DFT results

| Formula | Symmetry | System | Method | Remark | A(¹³C) principal value (smallest in magnitude) [MHz] | ¹³C hyperfine principal value A_2 (intermediate in magnitude) [MHz] | ¹³C hyperfine principal value A_zz (largest in magnitude) [MHz] | Core contribution to A_iso(¹³C) [MHz] |
|---|---|---|---|---|---|---|---|---|
| cubic diamond (C) | - | magnesium–tin defect pair (MgC–SnC), charge +2, spin 1, about C3v symmetry, nucleus: C with 4 C at 1.50 to 1.55 Å, 1.5 Å from the atom with the most spin, mean of 3 alike | HSE | probably depends on the cell's size | -3.21 | -5.34 | -5.43 | -0.16 |
| 4H-SiC | P63mc | B on C's site next to Cl on C's site, 4H polytype, charge -1, spin 1/2, on the hexagonal site of C and the quasi-cubic site of C, about C1 symmetry, nucleus: C with 4 Si at 1.83 to 1.90 Å, 1.83 Å from the atom with the most spin | HSE | - | 22.2 | 22.5 | 29.8 | -0.90 |